Computed values

formula & space group & system & functional & remark & result \\
\hline
PtB & P-3m1 & (10-10) face, 10.6 Å thick layer & MS-B86bl & - & density of states within about 0.2 eV of the Fermi energy 0.248 states/eV per atom \\
Zn4Se3Te & Amm2 & neutral Se vacancy (site 2 of 2), 32-atom cell, from the pure elements & SevenNet-l3i5 (machine-learned potential) & - & defect formation energy 3.3 eV \\
Ca5MnP4 & Cm & neutral Mn(Ca) center (site 3 of 5), 30-atom supercell, referenced to the pure elements & r2SCAN+rVV10 & not the ground state & defect formation energy 2.5 eV \\
Ba3CaMg4P4H4 & I4mm & - & AM05 & doubtful: it includes the strain energy of another functional's geometry & E_mix (ref. BaMgPH and CaMgPH, both P4/nmm) 8.637 meV/atom \\
BaGa & P6_3/mmc & (11-20) face, 16.8 Å thick layer & HSE06 & - & theoretical E_g 0.0 eV \\
TaCoAl2 & P4/mmm & neutral Co vacancy, 32-atom cell & rev-vdW-DF2 & - & density of states within about 0.4 eV of the Fermi energy 0.432 states/eV per atom \\
NbIr & Pmma & - & r2SCAN+SOC & - & density of states within about 0.4 eV of the Fermi energy 0.849 states/eV per atom \\
Mg4TiSiO8 & C2/m & neutral V(O) center (next to 3 Mg and 1 Ti), 28-atom supercell, referenced to the pure elements & HSE06 & doubtful: it includes the strain energy of another functional's geometry & defect formation energy 6.5 eV \\
Ba2In2O5 & C2/m & - & MACE-MPA-0 (machine-learned potential) & - & formation energy from the elements -2.1 eV atom⁻¹ \\
Ga2SSe2 & Cm & - & optPBE-vdW & - & hole effective mass (harmonic mean over directions) 0.837 m0 \\
Ba2Rh & P4_2/mnm & (110) face, 10.1 Å thick layer & MACE-MPA-0 (machine-learned potential) & - & specific surface energy 0.3 J m⁻² \\
YbCr2Si2 & I4/mmm & - & LDA & doubtful: it includes the strain energy of another functional's geometry & formation energy from the elements -0.3 eV atom⁻¹ \\
wurtzite ZnSe & P63mc & Re substituting for Zn, 1 in 24 & r²SCAN & - & cell parameter a 4.006 Å; length of lattice vector c 6.561 Å; average nearest-neighbor distance at the 4-coordinate dopant site 2.439 Å; volumetric strain based on volume per atom 0.211 % \\
SrNi2Si & Pmmn & (100) face, 4.0 Å thick layer & HSE12s & - & density of states within about 0.2 eV of the Fermi energy 0.217 states/eV per atom \\
TiSn3NbS10 & P3m1 & neutral Ti(Sn) center (site 2 of 3), 45-atom supercell & SOGGA & - & density of states within about 0.4 eV of the Fermi energy 0.253 states/eV per atom \\
Au6MgCu7 & Amm2 & - & PBEsol & - & volume 14 Å^3/atom \\
NbSn2Se5S & Cm & - & r2SCAN-L & - & theoretical E_g 0.0 eV \\
Ga2AlPAs2 & Imm2 & (010) face, 4.0 Å thick layer & PET-OMat-S (machine-learned potential) & - & specific surface energy 0.5 J m⁻² \\
Rh5Cu & C2/m & (010) surface, 5.6 Å film & HISS & doubtful: it includes the strain energy of another functional's geometry & specific surface energy 2.4 J m⁻² \\
SrLaPt2P2 & P-3m1 & (11-20) face, 4.1 Å thick layer & HISS & - & vacuum work function 3.6 eV \\
MgAl2SeS3 & Cm & - & GW (G0W0 from HSE06) & - & theoretical E_g 4.5 eV \\
Ta7Mo & P2/m & Ti(Ta) center (site 2 of 4), on 1 of 28 sublattice sites & PBEsol & - & substitutional energy 0.1 eV \\
Ti5Pt3 & P-4m2 & Cu(Pt) center (12-fold site), on 1 of 12 sublattice sites & PBEsol & - & density of states within about 0.4 eV of the Fermi energy 0.917 states/eV per atom \\
BaCaZn2Sn2 & P-3m1 & (11-20) face, 7.0 Å thick layer & PBEsol & - & specific surface energy 0.8 J m⁻² \\
CrAuSe4 & P2/m & - & r2SCAN+rVV10 & - & largest local spin magnetic moment μ_spin 2.989 μ_B \\
TaWSSe3 & P-6m2 & Nb(Ta) center, on 1 of 6 sublattice sites & optB88-vdW & - & density of states within about 0.4 eV of the Fermi energy 0.413 states/eV per atom \\
Ca6Pd2Ge & P-62m & - & BEEF-vdW & - & density of states within about 0.2 eV of the Fermi energy 0.669 states/eV per atom \\
Zr3Ni4Sb2As2 & Fmm2 & neutral Li(i) center, 33-atom supercell & r²SCAN & - & greatest distance moved by any host atom 0.068 Å \\
Sn4GeSSe9 & P1 & neutral Se(i) center, 30-atom supercell, referenced to the pure elements & rVV10 & doubtful & defect formation energy 0.8 eV \\
AgCd2GaO4 & I-42m & - & SevenNet-l3i5 (machine-learned potential) & - & formation energy from the elements -1.1 eV atom⁻¹ \\
YMnAu4 & - & (110) slab, about 8 Å thick, with copper in place of the outermost gold & r²SCAN & doubtful & density of states within about 0.2 eV of the Fermi energy 0.519 states/eV per atom; spin polarisation near the Fermi level -8.26 % \\
Cd3HgSeTe3 & P3m1 & Sb substituting for Te (next to 4 Cd), 1 in 12 & r²SCAN & - & substitutional energy 1.7 eV \\